| formula | space group | system | functional | remark | result | measured |
|---|---|---|---|---|---|---|
| tetragonal LaOCl | - | +1.5% biaxial strain parallel to (100) | PBE | - | average electron effective mass 0.95 m₀ | - |
| InAl2Sb3 | P3m1 | P = 3 GPa | PBEsol | - | minimum optical phonon frequency ω_min at the Γ point (imaginary modes negative) 28.72 1/cm | - |
| TiMoAl4 | Amm2 | -1% biaxial strain parallel to (010) | PET-OMat-S (machine-learned potential) | - | volume per atom 15.4 Å³ per atom | - |
| body-centered cubic Ti | - | - | PBEsol | doubtful: the cell is unstable against strain in DFT | C11 99.60 GPa; C12 118.9 GPa; C44 39.79 GPa | - |
| Ba3O2S | I4/mmm | - | RPBE+D3 | - | theoretical minimum direct band gap 1.932 eV | - |
| ZrHfO4 | I-4m2 | at the lattice parameters of ZrTiO4 | PBEsol | - | average distance from each atom to its closest neighbor 1.994 angstrom; ⟨d_NN⟩ (Hf site, 6-fold coordination) 2.018 angstrom | - |
| Ga3AlN4 | Pm | P = 4 GPa | PBE | - | direction-averaged hole mass m_h (harmonic mean) 0.579 m₀ | - |
| HfS3 | P2_1/m | [001] axis strained uniaxially by -1% | PBE | - | theoretical band gap E_g 1.04 eV | unstrained HfS3 (ZrSe3 type, P21/m): optical gap 1.95 eV (diffuse reflectance spectroscopy) |